{"compound": "Pb3Sr", "space_group": "P63/mmc, No. 194", "method": "LDA", "mass per unit volume [g/cm^3]": 9.97, "density of states at the Fermi level [per eV per atom]": 0.57}
{"compound": "Cu3Ge4ReO12", "space_group": "R-3, No. 148", "method": "r²SCAN", "mass per unit volume [g/cm^3]": 7.33, "formation energy with respect to competing phases [meV per atom]": 241, "cohesive energy [eV/atom]": 4.72}
{"compound": "IrTe6Br3", "space_group": "R-3c, No. 167", "method": "r2SCAN+D4", "mass per unit volume [g/cm^3]": 6.34, "formation energy with respect to competing phases [meV per atom]": -34}
{"compound": "UNa4O5", "space_group": "I4/m, No. 87", "method": "GGA-PBE", "mass per unit volume [g/cm^3]": 4.96, "formation energy with respect to competing phases [meV per atom]": -55, "cohesive energy [eV/atom]": 4.95}
{"compound": "RuMnO4", "space_group": "P2/c, No. 13", "method": "r2SCAN+U", "mass per unit volume [g/cm^3]": 6.14, "formation energy with respect to competing phases [meV per atom]": 20, "density of states at the Fermi level [per eV per atom]": 0.24}
{"compound": "BaGa4", "space_group": "I4/mmm", "method": "r²SCAN", "mass per unit volume [g/cm^3]": 6.18, "formation energy with respect to competing phases [meV per atom]": -121, "cohesive energy [eV/atom]": 3.19, "density of states at the Fermi level [per eV per atom]": 0.25}
{"compound": "cesium cadmium phosphate", "space_group": "P-3, No. 147", "method": "r²SCAN", "mass per unit volume [g/cm^3]": 4.41, "cohesive energy [eV/atom]": 4.54}
{"compound": "NbLiN2", "space_group": "Pnma, No. 62", "method": "r2SCAN+rVV10", "mass per unit volume [g/cm^3]": 4.54, "formation energy with respect to competing phases [meV per atom]": -27, "cohesive energy [eV/atom]": 5.67}
{"compound": "arsenic dioxide", "space_group": "Pnma, No. 62", "method": "r2SCAN+rVV10", "mass per unit volume [g/cm^3]": 4.42, "formation energy with respect to competing phases [meV per atom]": -5, "cohesive energy [eV/atom]": 4.20}
{"compound": "Tl2ZnTe4", "space_group": "I-42d", "method": "r2SCAN+rVV10", "mass per unit volume [g/cm^3]": 6.87, "formation energy with respect to competing phases [meV per atom]": 52, "cohesive energy [eV/atom]": 2.60, "density of states at the Fermi level [per eV per atom]": 0.08}
{"compound": "Ga3O6B", "space_group": "P63/m, No. 176", "method": "r²SCAN", "mass per unit volume [g/cm^3]": 5.20, "cohesive energy [eV/atom]": 5.36}
{"compound": "SnAc2O2S3", "space_group": "Pnma, No. 62", "method": "r²SCAN", "mass per unit volume [g/cm^3]": 6.51, "formation energy with respect to competing phases [meV per atom]": -64, "cohesive energy [eV/atom]": 5.49}
{"compound": "ordered Sr0.5Ca2.5P2", "space_group": "C2, No. 5", "method": "LAK", "mass per unit volume [g/cm^3]": 2.27, "formation energy with respect to competing phases [meV per atom]": 63}
{"compound": "Mn5AsTe8", "space_group": "P3m1", "method": "r2SCAN+rVV10", "mass per unit volume [g/cm^3]": 6.27, "formation energy with respect to competing phases [meV per atom]": 39, "cohesive energy [eV/atom]": 3.27}
{"compound": "ReAsBr", "space_group": "F-43m, No. 216", "method": "r²SCAN", "mass per unit volume [g/cm^3]": 8.91, "formation energy with respect to competing phases [meV per atom]": 104, "cohesive energy [eV/atom]": 4.08}
{"compound": "EuGa2H8", "space_group": "I-4", "method": "r²SCAN", "mass per unit volume [g/cm^3]": 3.58, "formation energy with respect to competing phases [meV per atom]": 67, "cohesive energy [eV/atom]": 2.59}